According to B3LYP-D4/C-PCM with no outer waters, [WO3(C2H3NO2)]²⁻(aq) (distorted trigonal bipyramidal, singlet, ligand bound by 1 O on N and 1 carbonyl O; ligand, in any protonation state: acetohydroxamate) has a zero point energy EZP of 167.5 kJ/mol and a CN of W of 5.
At the HSE06 on r²SCAN geometries level, an O atom (bonded to 1 Ga and 3 Zn at 1.84 to 2.04 Å) in amorphous oxide of Ga and Zn in the atomic ratio 1:5 (defect-free quenched configuration #5) (remark: such values missed their lab check; a learned potential made the glass) shows a C_Q(¹⁷O) of 3.19 MHz.
According to DFT-r2SCAN, an O atom (bonded to 2 Ga; 3.45 Å from the defect) at an O vacancy with one H 3.9 Å away (charge -1; as H on metal; the missing O was bonded to 1 In, 2 Ga and 1 Zn; the metals nearest to the vacant site are Zn at 1.5 Å, Ga at 1.8 Å, Ga at 2.1 Å, Zn at 2.6 Å and In at 3.6 Å) in amorphous In-Ga-Zn oxide (In:Ga:Zn = 2:3:1) (remark: not checked against measurements; a learned potential made the glass; metals trap two of the electrons, and in HSE06 such forms are almost never as stable as charge +1; without the cell's charged background, about 0.2 eV higher per unit of positive charge; with the core hole its sign may differ) has an initial-state O 1s core-level shift (CLS) from the mean O binding energy in the defect-free film of -0.59 eV and an initial-state O 1s core-level shift (CLS) from the same atom's binding energy in the pristine structure of 0.13 eV.
At the LAK on r²SCAN geometries level, an O atom (bonded to 3 Ga; 2.96 Å from the defect) at an O vacancy with one H 3.0 Å away (charge -1; as H on metal; the missing O was bonded to 3 Ga; the metals nearest to the vacant site are Ga at 1.5 Å, Ga at 1.8 Å, Ga at 2.3 Å, Ga at 3.2 Å and Ga at 3.5 Å) in Ga2O3 in the amorphous phase (remark: such values missed their lab check; a learned potential made the glass; metals trap two of the electrons) shows a C_Q(¹⁷O) of 5.57 MHz.
According to PBEsol ΔSCF on r²SCAN+rVV10 geometries, an O atom (in C3H8AlO2; bonded to H and Al) of the adsorbed product of the step O-AlMe(OiPr)* + H2O → O-Al(OH)(OiPr)* + CH4 (earlier: AlMe2(OiPr) monomer binds at O-H and loses Me as CH4) on hydroxylated monoclinic HfO2(-111), with 2.3 terminal OH and 2.3 bridging OH per nm² (coverage 0.76 per nm²) (remark: its lab check passed, but had no case like this; the product may have lower forms) has an O 1s core ionization energy (relative to the vacuum level of the surface with no adsorbate, calibrated using one experimental peak) of 536.96 eV and an EB(O 1s) − EB(substrate O 1s) of 1.62 eV.
According to DFT-r2SCAN, the Al–C complex (Al_Si–C_Si) in beta-silicon nitride (N↑ − N↓ equivalent to 1 μB at q = -2 and 0 μB at q = -3) (remark: the pair isn't bound at some charges; such values missed their lab check) has a full width at half maximum of the emission band at 0 K for hole capture at charge -3 of 0.78 eV.
At the r²SCAN+rVV10 level, the reaction OH* + N2H4 → NHNH2* + H2O (surface group's replacement) on hydroxylated bixbyite Y2O3(111) with 3.1 bridging OH nm⁻² (simulation cell of area 1.94 nm²) shows a calculated thin-slab band gap with surface states for the starting surface of 3.86 eV and a calculated final-state band gap Eg of the thin slab (with surface states, without any gas-phase product) of 3.83 eV.
At the r²SCAN-D4/SMD//B3LYP-D4 level, the cleavage of the Si–O bond by aqueous HF2⁻ in the SiF3-OSi(OH)F2 cluster model of SiO2 (microsolvated by 3 extra waters, 1 mol/L etchant, associative route) (remark: this method missed its lab check) shows an effective activation Gibbs energy at 25 °C (maximum rise above the lowest preceding minimum, reactants and off-path minima included) of 25.9 kJ/mol and a log10 of the Eyring rate constant per bond (s⁻¹) at 25 °C and 1 M etchant of 8.3.
At the DFT (LDA) level, vacancy-compensated HfO2:La (space group Pca21, 12.5 at.% La on a cation basis, 3.12% of O sites empty, dopants filling neighboring cation planes ⊥ c in turn) (fully relaxed Hf28La4O62 supercell) (remark: the polar phase is strongly distorted) shows a mean static dielectric constant at fixed strain of 23.0, an εaa(0) at fixed strain, a being the long axis of 22.2, an ε22^S (static) of 23.9 and a low-frequency dielectric constant along [001], the polar axis, at constant strain of 22.9.
According to DD-r²SCAN, a Re-for-Ga substitution in gallium phosphide (GaP) (N↑ − N↓ equivalent to 1 μB at q = +1 and 0 μB at q = 0) (remark: such values missed their lab check) has a FWHM at 0 K of the luminescence from electron capture by a centre of charge +1 of 0.13 eV and a full width at half maximum of the emission band at 0 K for hole capture at charge 0 of 0.12 eV.
According to PBE0-D3(BJ)/SMD//B3LYP-D4, the SiH(SiH3)(OH)-SiH3 silicon model cluster with its Si-Si bond oxidized by CH3C(O)OOH + HF in aqueous solution (microsolvated by 3 additional waters, 1 M etchant with its components preassociated, oxidation via a stepwise route) (remark: this method missed its lab check; the change with temperature is unreliable) has a base-10 logarithm of the per-bond Eyring rate in s⁻¹ at 80 °C and a pre-associated etchant concentration of 1 mol L⁻¹ of 0.6.
At the PBE0-D3(BJ)/SMD//B3LYP-D4 level, the aqueous cleavage of the Si-C bond of Si(OH)3-CH3 (a cluster model of a low-k organosilicate) by water (no further explicit waters, etchant at 1 mol/L, direct path with no adduct) (remark: this method missed its lab check) shows a complexation free energy at 25 °C (reactant complex minus separated reactants) of 6.7 kJ/mol, a transition-state Gibbs energy measured from the separated reactants, for formation of the Si-O bond, breaking of the Si-C bond and transfer of H, 25 °C of 202.5 kJ/mol and a ΔG(separated reactants → product complex) at 25 °C of -72.0 kJ/mol.
At the r²SCAN+rVV10 level, the etch step (*O)2SiF2 + ClF3(g) → (*O)SiF3 + *OClF2 (ClF3 breaking the Si-O back bond) on SiO2(0001) (α-quartz) bearing 9.7 F nm⁻² (cell area 1.44 nm²) (remark: not checked against measurements) shows a minimum ΔE_rxn over the sites sampled (separated reactants → product) of 0.15 eV.
According to LC-ωPBE-D3(BJ)/SMD//B3LYP-D4, the aqueous cleavage of the In-O bond of In(OH)F(H2O)-OIn(OH)2(H2O) (a cluster model of In2O3) by HF with H3O⁺ (3 further explicit waters, etchant at 1 mol/L, its parts already together, a path on which the metal first binds the new group) (remark: this method missed its lab check; a structure keeps a stray imaginary mode; includes the metal's uptake of water; the metal may hold too few waters; forms with a further bridge, which can be much lower, were left out) has a ΔG(TS2) relative to separated reactants at 25 °C, In–O forms and In–O breaks of -90.2 kJ/mol.
At the HSE06 ΔSCF on r²SCAN+rVV10 geometries level, a Si atom (bonded to 3 H and N, and to 2 O of the surface) of intact adsorbed trisilylamine on hydroxylated monoclinic ZrO2(-111), with 4.5 bridging OH per nm² (coverage 0.75 per nm²) (remark: not checked against measurements) shows a Si 2p3/2 core-level shift with respect to gaseous SiH3(NSi2H6) (its Si bound to 3 H and N) of -1.53 eV.
According to r²SCAN with HSE06 band edges, a Mn-for-Al substitution in magnesium aluminate spinel (remark: a further charge may be stable; this method missed its lab check) has a highest stable charge q of 1 e and a lowest charge state that is stable of -1 e.